Crystal; System; Functional; Remark; Result
sapphire (Al₂O₃); Taᵢ, charge +2, spin 1/2, about Ci symmetry, nucleus: Al with 6 O at 1.80 to 2.00 Å, 2.91 Å from the atom with the most spin, mean of 2 alike; HSE; "this charge is never the stable one; the sign means little, as η is near 1"; "quadrupole coupling constant CQ(²⁷Al) 3.22 MHz; quadrupolar asymmetry parameter ηQ 0.91"
Al1 N1; C_N–C_N complex, charge +3, spin 1/2, about Cs symmetry, nucleus: Al with 3 N at 1.81 to 2.19 Å, 2 C at 1.93 to 2.24 Å and 2 Al at 2.61 Å, 2.24 Å from the atom with the most spin; DD-PBE0 on HSE06 geometries; the sign means little, as η is near 1; quadrupole coupling constant CQ(²⁷Al) -20.0 MHz